Crystal & Space group & Method & Cell volume per atom [A^3/atom] \\
\hline
tetragonal ZrVAs & I4/mmm & SevenNet-l3i5 (machine-learned potential) & 16.6 \\